DFT results

c-BN, O–H complex (O_N–H_i), charge +1, spin 1/2, about C3v symmetry, nucleus: B with 4 N at 1.54 to 1.57 Å, 3.32 Å from the atom with the most spin, mean of 3 alike
functional: HSE06
remark: this charge is never the stable one; in a test radical the isotropic part was over 25% off the all-electron value
isotropic ¹¹B hyperfine coupling constant: 14.6 MHz
¹¹B anisotropic hyperfine constant b (A∥ = a + 2b): 1.89 MHz